We ran rev-vdW-DF2 on the band of the symmetric Si-Cl stretch of Cl bonded to Si (mixed with the Ge-Si stretch of Si bonded to three Cl and Ge; one mode per cell) at the reacting site after the step SiHCl3(g) → SiCl3* + H* (at the two atoms of one dimer (bare Ge and bare Ge)) on bare Si(001) slab with the (2×1) reconstruction (2.4 nm² supercell) (remark: the product may have lower forms) and found that its d_avg of the bonds involved in the stretching mode is 2.072 Å.
We ran hybrid DFT (HSE06) on Si on Ga's site next to a vacancy of In in InGaZnO4 [P2/m] (with its cations ordered, on the In site with 6 O neighbours at a mean 2.19 Å, net spin 1 μB at charge +1 and 2 μB at charge 0, in a metastable form at charge +1 and 0) (remark: the same atoms are lower as another defect; may be a broken-symmetry spin state; one charge is never the lowest (negative U); depends on the cell's size; such values missed their lab check) and found that its ħω_eff, charge state q = +1, along the +1/0 configuration coordinate is 23 meV, its lattice relaxation energy in charge state 0, starting from the relaxed structure of charge state +1 is 0.70 eV, its HR factor, q = 0, starting at the q = +1 geometry is 19, its ħω_eff, charge state q = 0, along the +1/0 configuration coordinate is 29 meV and its emission FWHM at 0 K for electron capture in charge state +1 is 0.43 eV.
When Al(C2H5) adsorbed on Al/Cu-terminated θ-CuAl2(101) is calculated with r2SCAN+rVV10//rev-vdW-DF2 (remark: the same calculation in rev-vdW-DF2 missed its lab check), the formation energy relative to Al(s), CH4(g) and H2(g) is 0.91 eV.
When an N atom (in C10H24N3O3W; bonded to C and W; one of 2 alike) of the adsorbed product of the step O-W(NtBu)2(NMe2)* + O3 → O-W(NtBu)2(NMeCH2-OOOH)* (earlier: W(NtBu)2(NMe2)2 binds at O-H and loses NMe2 as HNMe2) on low-cristobalite SiO2 (101) facet terminated by single silanols at 4.9/nm² (θ = 0.61 nm⁻²) is calculated with r2SCAN ΔSCF on r2SCAN+rVV10 geometries (remark: not checked against measurements; the product may have lower forms), the core-level N 1s binding-energy shift (relative to N bonded to C and W in gaseous W(NtBu)2(NMe2)2) is 0.81 eV, the initial-state part of the N 1s shift (relative to N bonded to C and W in gaseous W(NtBu)2(NMe2)2) is 1.30 eV and the final-state (screening) part of the N 1s shift (relative to N bonded to C and W in gaseous W(NtBu)2(NMe2)2) is -0.49 eV.
When a C atom (bonded to H, 2 C and La; one of 15 alike) of intact adsorbed LaCp3 on surface-hydroxylated (0001) α-Al2O3 (areal density of bridging OH = 15.3 nm⁻²) (θ = 0.73 nm⁻²) is calculated with r2SCAN ΔSCF on r2SCAN+rVV10 geometries (remark: not checked against measurements; less sure, as electrons probably drifted into a level that the hole pulls down), the core-level C 1s binding-energy shift (relative to C bonded to H, 2 C and La in gaseous LaCp3) is -1.43 eV and the final-state (screening) part of the C 1s shift (relative to C bonded to H, 2 C and La in gaseous LaCp3) is -0.72 eV.
We ran RPBE on rescaled rev-vdW-DF2 geometries on Ru(10-11) with one Ru atom 0.3 Å below the surface replaced by Sb (remark: the same calculation in rev-vdW-DF2 missed its lab check on pure metals) and found that its energy change on replacing one ruthenium atom with antimony drawn from gaseous SbH3 less 3/2 H2, the removed atom going to solid ruthenium is -2.43 eV and its E_segr from a like site at 4.4 Å depth to this site (negative if exothermic) is -2.32 eV.
When Fe_i diffusion in hexagonal NbSi2 [P6222] is calculated with optB86b-vdW on r2SCAN geometries (remark: not checked against measurements), the diffusion barrier along [001] is 2.27 eV, the migration energy for three-dimensional diffusion is 2.46 eV and the transition-state solution energy of Fe, highest saddle, vs. elemental bulk Fe is 3.59 eV.
When an isolated 1.09 nm thick (112) slab of tetragonal NbP [I41md] (asymmetric slab of 10 atomic layers, ordered N adlayer of 3.4 atoms/nm² on the Nb-terminated top surface, T = 300 K, transport along [11-1]) is calculated with PBEsol on rescaled r2SCAN geometries (remark: not checked against measurements; functionals differ widely on its moments; very sensitive to the Fermi level), the ballistic electrical conductance per unit width with a rigid -0.2 eV shift of the Fermi level is 1.53 G₀/nm, the ballistic electrical conductance per unit width with a rigid -0.1 eV shift of the Fermi level is 2.03 G₀/nm, the ballistic electrical conductance per unit width with a rigid +0.1 eV shift of the Fermi level is 2.99 G₀/nm and the ballistic electrical conductance per unit width with a rigid +0.2 eV shift of the Fermi level is 3.22 G₀/nm.